MACE-MPA-0 (machine-learned potential) run on tetragonal Sc6Ru4FeCo (space group P4/mmm, tetragonal), 1 + 1 superlattice finished: c44 = 42.03 GPa, Poisson's ratio (Voigt–Reuss–Hill average) = 0.306, polycrystalline longitudinal sound velocity = 5.466 km s⁻¹, transverse elastic wave velocity in the polycrystal = 2.888 km s⁻¹, elastic-constant Debye temperature TD = 378.8 K
PET-OMat-S (machine-learned potential) run on rhombohedral CuSiAsTe (space group R3m, rhombohedral) finished: c44 = 25.16 GPa, Γ-point frequency of the computational cell's topmost phonon branch = 349.0 cm⁻¹, Poisson's ratio (Voigt–Reuss–Hill average) = 0.358, polycrystalline longitudinal sound velocity = 4.074 km s⁻¹, transverse elastic wave velocity in the polycrystal = 1.914 km s⁻¹, elastic-constant Debye temperature TD = 221.9 K
PET-OMAD-S (machine-learned potential) run on hexagonal AuIn (space group P63/mmc, hexagonal) finished: c44 = 30.69 GPa, Poisson's ratio (Voigt–Reuss–Hill average) = 0.408
SevenNet-0 (machine-learned potential) run on tetragonal Ti2ZnCdMg4 (space group P4/mmm, tetragonal), 1 + 1 superlattice (remark: not the ground state) finished: c44 = 23.44 GPa, Poisson's ratio (Voigt–Reuss–Hill average) = 0.384
PET-MAD-S 1.6 (machine-learned potential) run on hexagonal La2AuZnGe2 (space group P-6m2, hexagonal) finished: c44 = 39.29 GPa, Γ-point frequency of the computational cell's topmost phonon branch = 205.4 cm⁻¹, Poisson's ratio (Voigt–Reuss–Hill average) = 0.257, polycrystalline longitudinal sound velocity = 3.922 km s⁻¹, transverse elastic wave velocity in the polycrystal = 2.244 km s⁻¹, elastic-constant Debye temperature TD = 258.6 K
SevenNet-0 (machine-learned potential) run on hexagonal KInO2 (space group P63/mmc, hexagonal) finished: c44 = 27.03 GPa, Poisson's ratio (Voigt–Reuss–Hill average) = 0.297, polycrystalline longitudinal sound velocity = 5.175 km s⁻¹, transverse elastic wave velocity in the polycrystal = 2.778 km s⁻¹, elastic-constant Debye temperature TD = 373.5 K
PET-OMat-S (machine-learned potential) run on rhombohedral Hf4Ga2BC (space group R3m, rhombohedral), 1 + 1 superlattice finished: c44 = 65.63 GPa, Poisson's ratio (Voigt–Reuss–Hill average) = 0.261, polycrystalline longitudinal sound velocity = 4.423 km s⁻¹, transverse elastic wave velocity in the polycrystal = 2.517 km s⁻¹, elastic-constant Debye temperature TD = 323.4 K
EAM (force field) run on tetragonal Ti2Pt (space group I4/mmm, tetragonal) finished: c44 = 83.30 GPa, Γ-point frequency of the computational cell's topmost phonon branch = 261.6 cm⁻¹, Poisson's ratio (Voigt–Reuss–Hill average) = 0.408, polycrystalline longitudinal sound velocity = 4.429 km s⁻¹, transverse elastic wave velocity in the polycrystal = 1.748 km s⁻¹, elastic-constant Debye temperature TD = 229.7 K
MACE-MPA-0 (machine-learned potential) run on rhombohedral CuAgAl2O4 (space group R-3m, rhombohedral), 1 + 1 superlattice finished: c44 = 34.92 GPa, Poisson's ratio (Voigt–Reuss–Hill average) = 0.308
PET-OMAD-S (machine-learned potential) run on trigonal Ba3STe2 (space group P-3m1, trigonal) finished: c44 = 27.63 GPa, Γ-point frequency of the computational cell's topmost phonon branch = 179.6 cm⁻¹, Poisson's ratio (Voigt–Reuss–Hill average) = 0.266, polycrystalline longitudinal sound velocity = 3.427 km s⁻¹, transverse elastic wave velocity in the polycrystal = 1.936 km s⁻¹, elastic-constant Debye temperature TD = 190.3 K
PET-OMat-S (machine-learned potential) run on Pt3Rh3Mg4In2 (space group P4/mmm), 1 + 1 superlattice finished: c44 = 77.48 GPa, Poisson's ratio (Voigt–Reuss–Hill average) = 0.316, polycrystalline longitudinal sound velocity = 4.316 km s⁻¹, transverse elastic wave velocity in the polycrystal = 2.241 km s⁻¹, elastic-constant Debye temperature TD = 295.1 K
MACE-MPA-0 (machine-learned potential) run on tetragonal Sc3TiNiPt (space group P4/mmm, tetragonal), 1 + 1 superlattice finished: c44 = 48.31 GPa, Poisson's ratio (Voigt–Reuss–Hill average) = 0.336, polycrystalline longitudinal sound velocity = 4.667 km s⁻¹, transverse elastic wave velocity in the polycrystal = 2.320 km s⁻¹, elastic-constant Debye temperature TD = 295.6 K